Simulation summary

HISS run on interstitial F in amorphous In-Ga-Zn oxide (In:Ga:Zn = 1:1:2) (remark: a learned potential made the glass; not checked against measurements; a lower hop is often missed; one hop doesn't show how mobile it is) finished: σ over sites of the minimum single-hop migration barrier, F at q = -1 = 0.38 eV
r2SCAN+rVV10 with HSE06 band edges run on stibnite diantimony trisulfide (Pnma), aluminum substitutional on antimony, 4c site, 5-fold coordinated by sulfur, average site–S distance 2.70 Å (remark: a further charge may be stable; a charge may not be stable; a lower state may be missing) finished: highest stable defect charge state = 0.00 e, lowest thermodynamically stable charge state = -2 e
HSE06 on r2SCAN geometries run on pristine InP(110), recoil ejection of In from the surface, PKA: In, 3 In-P bonds to the surface, depth 0.64 Å below the highest atom, polar angle 25° from the outward normal, random unblocked azimuth, 1.47 nm² cell, 0 K (remark: not checked against measurements) finished: energy required to fully detach neutral In without re-optimisation of any atomic positions = 5.95 eV
r2SCAN on HSE06 geometries run on α-quartz silicon(IV) oxide (P3_221), zirconium substitutional on silicon paired with the sodium interstitial, charge 0, spin 1/2, about C1 symmetry, nucleus: Zr with 4 O at 1.97 to 2.06 Å, part of the defect and with the most spin (remark: not checked against measurements; this charge is never the stable one) finished: C_Q(⁹¹Zr) = 68.5 MHz